Task: estimate the RPBE result for off-center O on the Co site in cobalt disilicide (Fm3̄m, no. 225) (remark: not checked against measurements).
Answer: formation energy above that of the most favorable O site, at the Co-rich extreme where the formation energy of a native defect falls to zero 0.24 eV

Q: What does RPBE give for the O–vacancy complex (Oᵢ–V(Y)) in YAl₂ (Fd3̄m, no. 227) (remark: not checked against measurements)?
A: The formation energy above that of the most favorable O site, at the Al-rich extreme where the formation energy of a native defect falls to zero is 0.17 eV, the formation energy above that of the most favorable O site, at the Y-rich extreme where the formation energy of a native defect falls to zero is 2.50 eV and the formation energy relative to the most stable O site, at the midpoint of the chemical potential range is 1.33 eV.

Task: estimate the PBEsol result for the O–vacancy complex (Oᵢ–V(Mo)) in Mo₃Al₈ (C2/m, no. 12) (vacancy at the 2a Wyckoff position of Mo, unit cell with β = 101°) (remark: not checked against measurements).
Answer: formation energy above that of the most favorable O site, at the Al-rich extreme where the formation energy of a native defect falls to zero 0.00 eV, formation energy above that of the most favorable O site, at the Mo-rich extreme where the formation energy of a native defect falls to zero 1.10 eV and formation energy relative to the most stable O site, at the midpoint of the chemical potential range 0.00 eV

Task: estimate the r²SCAN result for the O–vacancy complex (Oᵢ–V(Al)) in aluminum (Fm3̄m, no. 225) (remark: not checked against measurements).
Answer: relative formation energy of O (most stable site = 0) 0.56 eV

Task: estimate the PBEsol result for an interstitial O atom (Oᵢ) in dinickel silicide (Pnma, no. 62) (remark: not checked against measurements).
Answer: formation energy above that of the most favorable O site, at the Ni-rich extreme where the formation energy of a native defect falls to zero 0.15 eV

Q: What does r²SCAN give for the O–vacancy complex (Oᵢ–V(Ti)) in TiAl₂ (Cmmm, no. 65) (axes labelled so that a is shorter than b) (remark: not checked against measurements)?
A: The formation energy above that of the most favorable O site, at the Al-rich extreme where the formation energy of a native defect falls to zero is 0.04 eV, the formation energy above that of the most favorable O site, at the Ti-rich extreme where the formation energy of a native defect falls to zero is 1.58 eV and the formation energy relative to the most stable O site, at the midpoint of the chemical potential range is 0.81 eV.